First-principles data

Crystal  Symmetry  Method  Remark  E_form [eV per atom]
MoNi₃  R3̄m, no. 166  MACE-MPA-0 (machine-learned potential)  -  0.1
BaAg₂SiSe₄  I222, no. 23  HSE06  -  -0.9
Ga₅N₂P₃  R3m, no. 160  PBEsol  -  -0.2
Cu₅In  C2/m, no. 12  WC  doubtful: it includes the strain energy of another functional's geometry  0.0
Pt₇Pd  Fm3̄m, no. 225  WC  -  0.0
Cu₂SiS₃  Cmc2₁, no. 36  LDA  doubtful: it includes the strain energy of another functional's geometry  -0.6
Mg5CdZn4Sn2  I4/mmm  PBEsol  -  -0.1
Ag2AlInSeS3  P1  LDA  doubtful: it includes the strain energy of another functional's geometry  -0.6